Computed values

Crystal  Space group  Case  Functional  Remark  Electron work function [eV]
Co7 Ti6  R-3m, rhombohedral  (10-11) surface, t_film = 8.1 Å  r2SCAN  doubtful  4.00
Rh5 W4 Zn1  P4/mmm, tetragonal  (101) surface, t_film = 10.9 Å  HSE06  -  4.23